DFT results

Within r²SCAN, Ti2RhAu6 [C2/m] is found to have an average partial charge on titanium by Bader partitioning of 1.59 e, an average partial charge on rhodium by Bader partitioning of -0.43 e and an average partial charge on gold by Bader partitioning of -0.46 e.